{"formula": "Sb3GaSe2S2Te2", "sg": "Cm, #8", "xc": "r2SCAN+D3(BJ)", "min. optical phonon freq. at Γ (imag. as negative) [1/cm]": 36.32}
{"formula": "SiO2", "sg": "Ibam, #72", "xc": "r2SCAN", "min. optical phonon freq. at Γ (imag. as negative) [1/cm]": -45.39, "one-third of the trace of the high-frequency dielectric tensor": 2.343, "directionally averaged long-wavelength refractive index": 1.531, "measured": "SiO2 (amorphous): electronic permittivity 2.098 (extrapolated from visible refractive index, refractive index dispersion), refractive index 1.458 (visible)"}
{"formula": "ZnSc2GeN4", "sg": "I-4, #82", "case": "fixed ZnSc2SnN4 cell", "xc": "HSE06", "min. optical phonon freq. at Γ (imag. as negative) [1/cm]": 163.0}
{"formula": "Sr2Mg2PdPtSi4", "sg": "C222", "case": "+2.25% biaxial strain in the (100) plane, other dimensions held", "xc": "r2SCAN", "min. optical phonon freq. at Γ (imag. as negative) [1/cm]": 66.44}
{"formula": "Rh5Cu", "sg": "P4/mmm, #123", "case": "at 16 GPa", "xc": "HSE06", "min. optical phonon freq. at Γ (imag. as negative) [1/cm]": 101.5}
{"formula": "hexagonal close-packed Lu", "case": "+3% (11-20) biaxial strain", "xc": "SG4", "min. optical phonon freq. at Γ (imag. as negative) [1/cm]": 67.22}
{"formula": "ZrNi6P4", "sg": "P-6m2", "xc": "SevenNet-l3i5 (machine-learned potential)", "min. optical phonon freq. at Γ (imag. as negative) [1/cm]": 71.33}
{"formula": "SrAg2SiS4", "sg": "I222, #23", "case": "fixed BaAg2SiS4 cell", "xc": "PBEsol", "min. optical phonon freq. at Γ (imag. as negative) [1/cm]": 45.64}